DFT results

Q: What does r2SCAN give for Ni8PtB2 (C2/m, no. 12)?
A: The net spin magnetisation including spin-orbit coupling is 0.00 μB per formula unit.

Task: estimate the r2SCAN+U result for Cs2CaPu3O12 (P-1, no. 2).
Answer: net spin magnetisation including spin-orbit coupling 1.88 μB per formula unit